Simulation summary

| Compound | System | Functional | Remark | Result |
|---|---|---|---|---|
| α-cristobalite SiO2(101) with 4.9 single silanols per nm² | Hf atom (in C7H12HfNS; bonded to N, 5 C and S, and to O of the surface) of the adsorbed product of the step O-Hf(C5H5)(NMe2)2* + H2S → O-Hf(C5H5)(NMe2)(SH)* + HNMe2 (earlier: HfCp(NMe2)3 binds at O-H and loses NMe2 as HNMe2), coverage 0.61 per nm² | HSE06 ΔSCF on r²SCAN+rVV10 geometries | not checked against measurements; the product may have lower forms; less sure for a transition metal in a compound | Hf 4f7/2 BE shift vs. Hf bound to 3 N and 5 C in CpHf(NMe2)3 vapor 1.23 eV |
| amorphous HfO2 with 6.7 OH per nm² | surface Hf atom (bonded to 6 O, and to Cl of the adsorbate; 3.1 Å below the adsorbate-free surface's top heavy atom) beside intact adsorbed SiCl4, coverage 0.84 per nm² | r²SCAN ΔSCF on r²SCAN+rVV10 geometries | its lab check passed, but had no case like this; one small patch, and a learned potential made the glass; at best metastable, as a reacted form is lower; less sure for a transition metal in a compound | Hf 4f7/2 CLS relative to the substrate component 0.56 eV; initial-state component of the Hf 4f7/2 binding energy shift with respect to the substrate line 0.53 eV; final-state relaxation term in BE(Hf 4f7/2) − BE(substrate Hf 4f7/2) 0.03 eV |
| AlN(10-10) with 1 ML of NH₂ on Al and 1 ML of H on N (1 ML = one per top-layer atom of that element) | Hf atom (in C6H18HfN3; bonded to 3 N, and to 2 N of the surface) of the adsorbed product of the step N-H* + Hf(NMe2)4 → N-Hf(NMe2)3* + HNMe2, coverage 1.08 × 10¹⁴ cm⁻² | r²SCAN ΔSCF on r²SCAN+rVV10 geometries | not checked against measurements; the product may have lower forms; less sure for a transition metal in a compound | Hf 4f7/2 core-level shift referenced to Hf bound to 4 N in gaseous TDMAH -1.15 eV; initial-state part of the Hf 4f7/2 shift (relative to Hf bonded to 4 N in gaseous Hf(NMe2)4) -0.31 eV; final-state (screening) part of the Hf 4f7/2 shift (relative to Hf bonded to 4 N in gaseous Hf(NMe2)4) -0.84 eV |
| (100)-oriented Si₀.₅Ge₀.₅ in the 2×1 dimer reconstruction with one chemisorbed H at every dimer atom | Hf atom (in C6H18HfN3; bonded to 3 N, and to Si of the surface) of the adsorbed product of the step Si-H* + Hf(NMe2)4 → Si-Hf(NMe2)3* + HNMe2, coverage 0.82 × 10¹⁴ cm⁻² | r²SCAN ΔSCF on r²SCAN+rVV10 geometries | not checked against measurements; one random arrangement of the alloy; the product may have lower forms; less sure for a transition metal in a compound | Hf 4f7/2 core-level shift referenced to Hf bound to 4 N in gaseous TDMAH -0.18 eV; initial-state part of the Hf 4f7/2 shift (relative to Hf bonded to 4 N in gaseous Hf(NMe2)4) 1.25 eV; final-state (screening) part of the Hf 4f7/2 shift (relative to Hf bonded to 4 N in gaseous Hf(NMe2)4) -1.43 eV |
| bixbyite (Ia-3) In₂O₃ with a hydroxylated (111) face carrying bridging OH at an areal density of 3.4 nm⁻² | Hf atom (in C6H18HfN3; bonded to 3 N, and to 2 O of the surface) of the adsorbed product of the step O-H* + Hf(NMe2)4 → O-Hf(NMe2)3* + HNMe2, coverage 0.56 × 10¹⁴ cm⁻² | PBEsol ΔSCF on r²SCAN+rVV10 geometries | not checked against measurements; the product may have lower forms; less sure for a transition metal in a compound | Hf 4f7/2 core-level shift referenced to Hf bound to 4 N in gaseous TDMAH -0.56 eV |
| hydroxylated α-Al₂O₃ (0001) facet with bridge-bonded OH at a surface concentration of 15.3/nm² | Hf atom (in H2HfO2; bonded to 2 O, and to 3 O of the surface) of the adsorbed product of the step O-H* + O-Hf(OH)3* → (O)2Hf(OH)2* + H2O (earlier: HfCl4 binds at O-H and loses Cl as HCl, then H2O replaces the grafted group's Cl with OH, releasing HCl (three times)), coverage 0.73 × 10¹⁴ cm⁻² | r²SCAN ΔSCF on r²SCAN+rVV10 geometries | not checked against measurements; the product may have lower forms; less sure for a transition metal in a compound | XPS chemical shift of Hf 4f7/2 vs. Hf bonded to 4 Cl in HfCl₄(g) -4.11 eV; initial-state contribution to the Hf 4f7/2 core-level shift relative to Hf bonded to 4 Cl in gas-phase HfCl₄ -3.64 eV; screening contribution to the Hf 4f7/2 binding energy shift with respect to Hf bound to 4 Cl atoms in gaseous HfCl₄ -0.47 eV |
| bare (111)-oriented copper surface | Hf atom (bonded to 4 I, and to 4 Cu of the surface) of intact adsorbed HfI4, coverage 1.14 × 10¹⁴ cm⁻² | PBEsol ΔSCF on r²SCAN+rVV10 geometries | not checked against measurements; less sure for a transition metal in a compound | Hf 4f7/2 binding energy shift relative to Hf bonded to 4 I in gas-phase HfI₄, with the work function of the adsorbate-free surface added -2.39 eV |
| (0001)-oriented β-Si₃N₄ with surface concentrations of 6.0 × 10¹⁴ NH₂/cm² and 6.0 × 10¹⁴ NH/cm² | Hf atom (in C9H24HfN3; bonded to 3 N, and to 2 N of the surface) of the adsorbed product of the step N-H* + Hf(NEtMe)4 → N-Hf(NEtMe)3* + HNEtMe, coverage 0.67 × 10¹⁴ cm⁻² | HSE06 ΔSCF on r²SCAN+rVV10 geometries | not checked against measurements; the product may have lower forms; less sure for a transition metal in a compound | Hf 4f7/2 BE shift (ref. Hf bound to 4 N in gaseous TEMAH) -0.88 eV |